Computed values

Calculations on RuCo (R-3m) with RPBE (remark: not the ground state) yield a net magnetic moment of 0.6 μB/atom.